| Compound | System | Theory | Remark | Stable charge state across the a-InGaZnO$_{4}$ band gap [e] |
|---|---|---|---|---|
| interstitial H near the a-SiO$_{2}$/a-InGaZnO$_{4}$ interface (model 2) | amorphous SiO$_{2}$ layer, 5.0 Å away from interface 2, bonded to 1 oxygen when the charge is +1 and to 1 silicon when it is -1 | HISS | one site in one model; shallow levels aren't counted | 1 |